r2SCAN run on indium zinc oxide (amorphous, 1 In per 5 Zn), In atom (with a share of the trapped electrons; neighbours O at 2.16, 2.18, 2.18 and 2.29 Å; nearest metal Zn at 2.65 Å; 2.1 Å from the defect) at an O vacancy holding one H (charge -1; as H on metal; the missing O was bonded to 1 In and 3 Zn; nearest metals Zn at 1.6 Å, Zn at 1.9 Å, In at 2.1 Å, Zn at 2.5 Å and Zn at 3.1 Å) (remark: not checked against measurements; a learned potential made the glass; it may ionize in a larger cell; metals trap two of the electrons, and in HSE06 such forms are almost never as stable as charge +1; without the cell's charged background, about 0.2 eV higher per unit of positive charge; with the core hole its sign may differ) finished: initial-state ΔBE(In 1s) vs. the In mean in the defect-free film = -0.02 eV, initial-state contribution to the In 1s binding energy shift, referenced to the same atom with no defect present = -0.16 eV
r2SCAN run on indium gallium oxide (amorphous, 3 In per 1 Ga), In atom (neighbours O at 2.12, 2.15, 2.21, 2.34, 2.48 and 2.61 Å; H at 1.87 Å; nearest metal In at 3.28 Å; 1.87 Å from the defect) at an O vacancy holding two H (charge 0; as two H on metals; the missing O was bonded to 3 In and 1 Ga; nearest metals In at 2.1 Å, Ga at 2.2 Å, In at 2.3 Å, In at 2.4 Å and In at 3.3 Å) (remark: not checked against measurements; a learned potential made the glass; with the core hole its sign may differ) finished: initial-state ΔBE(In 1s) vs. the In mean in the defect-free film = 0.16 eV, initial-state contribution to the In 1s binding energy shift, referenced to the same atom with no defect present = 0.20 eV
r2SCAN run on indium zinc oxide (amorphous, 1 In per 1 Zn), In atom (bonded to 6 O; 3.95 Å from the defect) at interstitial H (charge -1; as a hydroxyl; nearest metals In at 2.6 Å, Zn at 2.6 Å, In at 2.6 Å, In at 2.9 Å and Zn at 2.9 Å) (remark: not checked against measurements; a learned potential made the glass; metals trap two of the electrons, and in HSE06 such forms are almost never as stable as charge +1; includes a lasting rearrangement of the glass; without the cell's charged background, about 0.2 eV higher per unit of positive charge; with the core hole its sign may differ) finished: initial-state ΔBE(In 1s) vs. the In mean in the defect-free film = -0.16 eV, initial-state contribution to the In 1s binding energy shift, referenced to the same atom with no defect present = 0.16 eV
r2SCAN run on indium gallium oxide (amorphous, 2 In per 1 Ga), In atom (with a share of the trapped electrons; neighbours O at 2.18, 2.18, 2.18 and 2.21 Å; nearest metal In at 2.82 Å; 1.88 Å from the defect) at an O vacancy with one H 2.6 Å away (charge -1; as H on metal; the missing O was bonded to 2 In and 1 Ga; the metals nearest to the vacant site are In at 1.4 Å, In at 1.9 Å, Ga at 2.2 Å, In at 3.4 Å and In at 3.4 Å) (remark: not checked against measurements; a learned potential made the glass; metals trap two of the electrons, and in HSE06 such forms are almost never as stable as charge +1; without the cell's charged background, about 0.2 eV higher per unit of positive charge; with the core hole its sign may differ) finished: initial-state ΔBE(In 1s) vs. the In mean in the defect-free film = 0.27 eV, initial-state contribution to the In 1s binding energy shift, referenced to the same atom with no defect present = 0.59 eV